First-principles data

* orthorhombic Ca2Pd2Ag (101) surface [No. 71], terminated by a half layer of Ag, with Ca beneath: r2SCAN outward relaxation of surface Ag atoms relative to the slab center -0.22 Å
* orthorhombic LiCaSb (100) surface [No. 62], Ca-terminated, with Li beneath: r2SCAN outward relaxation of surface Ca atoms relative to the slab center -0.35 Å